Calculated properties

Within r²SCAN, the lithium strontium germanide LiSrGe2 in Pnma is found to have a 4s-projected electron count per Ge site in the occupied bands of 1.5, a mean energy of the filled germanium 4s states measured from the Fermi level of -8.30 eV, a 4p-projected electron count per Ge site in the occupied bands of 3.4 and a mean energy of the filled germanium 4p states measured from the Fermi level of -2.28 eV.